Calculated properties

PBEsol on HSE06 geometries predicts that Ti on Hf's site next to interstitial H in HfSiO4 (space group I41/amd) (charge 0, spin 1/2, about C1 symmetry, nucleus: Ti with 8 O at 2.03 to 2.33 Å, part of the defect and with the most spin) (remark: not checked against measurements) has a quadrupole coupling eQVzz/h of ⁴⁷Ti of 65.5 MHz.
DD-PBE0 on HSE06 geometries gives a vanadium substitutional on Ti in anatase (TiO2) (charge -1, spin 1, about C2v symmetry, nucleus: Ti with 6 O at 1.93 to 2.01 Å, 3.0 Å from the atom with the most spin, mean of 2 alike) (remark: not checked against measurements) a quadrupole coupling eQVzz/h of ⁴⁷Ti of 1.56 MHz.